Crystal; Case; Method; Remark; Surface-modification-induced change in vacuum level relative to the electrostatic potential at the slab center [eV]
initially bare monoclinic HfO2(-111), after adsorbing 6.9 HCl per nm²; 1.31 nm² cell; RPBE//r²SCAN+rVV10; a rebuilt layer, which a real surface needn't reach; 1.46
rearranged F-bearing amorphous SiO2 surface at an adsorbed HF coverage of 1.4 nm⁻²; lateral cell area of 1.45 nm²; r²SCAN+rVV10; "a rebuilt layer, which a real surface needn't reach; one patch of a glass that a learned potential made"; -0.06
H-terminated Si(110) (one H per top Si atom) with 6.4 H per nm² additionally adsorbed; lateral cell area of 1.25 nm²; HSE06//r²SCAN+rVV10; "a rebuilt layer, which a real surface needn't reach; r2SCAN+rVV10 missed its lab check on level shifts"; 0.05
HF-modified α-Al2O3(0001) (7.3 molecules/nm² adsorbed on the bare surface); lateral cell area of 1.37 nm²; RPBE//r²SCAN+rVV10; a rebuilt layer, which a real surface needn't reach; 1.47
Cl-covered AlN(10-10) at a coverage of 8.6 Cl atoms/nm², starting from the clean surface; lateral cell area of 0.93 nm²; RPBE//r²SCAN+rVV10; a rebuilt layer, which a real surface needn't reach; 2.23